Formula	Symmetry	System	Method	Calculated band gap E$_g$ [eV]
Li$_4$SrSe$_2$Br$_2$	P4/mmm	-	DFT (r2SCAN)	3.13
ordered Hf$_{0.5}$Zr$_{0.5}$Si$_{0.5}$Ge$_{0.5}$O$_4$	I$\bar{4}$m2	-	HSE06@PBE	6.59
ScSb	Fm-3m	on the lattice of ScAs	DFT (r2SCAN)	0.00
ScInGa$_2$O$_6$	R3	-	PBE0	5.27